CdGeTeO₆ (P312), F_O center, 1 in every 18 substituted; SCAN+rVV10 (remark: doubtful: it includes the strain energy of another functional's geometry); energy of substitution 0.18 eV
Fr5AgSb2 (R-3m), Sn substituting for Sb, 1 in 8; HSE06; net μ_spin per cell 1 Bohr magnetons; highest spin magnetic moment among all atomic sites 0.245 Bohr magnetons
Y₂Co₂Zn (P4/mbm), neutral Y_Zn center, supercell of 30 atoms; PBEsol; average nearest-neighbor outward relaxation at the defect site 0.134 Å; max. displacement of host atoms 0.146 Å
Cd₂MnSbO₆ (C2/m), In_Cd center, 1 in every 8 substituted; r²SCAN+rVV10 (remark: not the ground state); net μ_spin per cell 17 Bohr magnetons; highest spin magnetic moment among all atomic sites 3.742 Bohr magnetons
HfNi₈ (I4/mmm); rev-vdW-DF2 (remark: doubtful: it includes the strain energy of another functional's geometry); formation enthalpy -0.20 eV per atom
V₄MoMn₅ (P4/mmm), (110) surface, 4.0 Å thick layer; r2SCAN; workfunction 4.65 eV
V4CP2N (P-3m1); LDA; electronic DOS in a window of about ±0.4 eV centered on the Fermi energy 0.632 states/eV per atom
Y3C (Immm); PBEsol (remark: doubtful: it relaxed to a cell whose proportions differ from the given one's by over 8%); incompressibility 58 GPa
RhPdZnGa (P4mm); HSE06; electronic DOS in a window of about ±0.2 eV centered on the Fermi energy 0.233 states/eV per atom; average Fermi velocity 7.981 10⁵ m/s
LiFeSn₂O₆ (C2/c), (001) surface, 5.5 Å thick layer; r2SCAN (remark: not the ground state); surface energy σ 1.15 J m-2
Zr₂CuS₄ (I4₁/amd), neutral Va_Cu center, supercell of 28 atoms; r2SCAN; average nearest-neighbor outward relaxation at the defect site 0.019 Å; max. displacement of host atoms 0.040 Å
MgLa₂Al₇ (P4̄m2), Pb_Al center (site 2 of 5), 1 in every 28 substituted; r2SCAN; energy of substitution 0.94 eV